Simulation summary

NbN on nitride planes Al·Al·Al·Al·Al·Al·Al·In·Al·Al·Al·Al on GaN at −0.3% strain / PBEsol (remark: planes in order from the GaN) / sheet electron density 11.5 10¹²/cm² / smallest buckling amplitude among the nitride planes 0.57 Å / depth of the 2DEG in the channel 13.4 Å / subband spacing 0.321 eV
Sc on nitride planes Al·Al·Al·Al·Al·Al·Al·Al·Al·Al·Ga·Ga on GaN at +0% strain, In in channel plane 3 / PBE (remark: planes in order from the GaN) / sheet electron density 26.6 10¹²/cm² / mean value of the barrier height 1.63 eV / smallest buckling amplitude among the nitride planes 0.58 Å / depth of the 2DEG in the channel 5.82 Å / subband spacing 0.966 eV
GaN channel strained by −0.5% with In in its plane 4, covered by nine aluminum nitride planes and then NbC / LDA (remark: planes in order from the GaN) / sheet electron density 12.1 10¹²/cm² / smallest buckling amplitude among the nitride planes 0.56 Å / depth of the 2DEG in the channel 7.65 Å / subband spacing 1.05 eV
TiC/(AlN)_11/GaN structure at ε = +0% with In in atomic plane 4 of the channel / LDA (remark: planes in order from the GaN) / sheet electron density 18.2 10¹²/cm² / mean value of the barrier height 2.25 eV / smallest buckling amplitude among the nitride planes 0.55 Å / depth of the 2DEG in the channel 7.52 Å / subband spacing 1.01 eV
TiN-gated GaN with a 9-monolayer nitride barrier (layer sequence 7×Al, 2×Ga) and In in channel monolayer 3 at strain ε = −1% / PBE (remark: planes in order from the GaN) / sheet electron density 15.1 10¹²/cm² / mean value of the barrier height 1.78 eV / smallest buckling amplitude among the nitride planes 0.59 Å / depth of the 2DEG in the channel 5.94 Å / subband spacing 1.02 eV
MoN on nitride planes Al·Al·Al·Al·Al·Al·Al·Ga·Ga·Ga on GaN at −2.4% strain, In in channel plane 4 / PBEsol (remark: planes in order from the GaN) / sheet electron density 20.0 10¹²/cm² / mean value of the barrier height 1.57 eV / smallest buckling amplitude among the nitride planes 0.60 Å / depth of the 2DEG in the channel 7.92 Å / subband spacing 1.17 eV
Hf on nitride planes Al·Al·Al·Al·Al·Al on GaN at −0.6% strain, In in channel plane 2 / LDA (remark: planes in order from the GaN) / sheet electron density 31.3 10¹²/cm² / mean value of the barrier height 1.45 eV / smallest buckling amplitude among the nitride planes 0.55 Å / depth of the 2DEG in the channel 3.39 Å / subband spacing 0.931 eV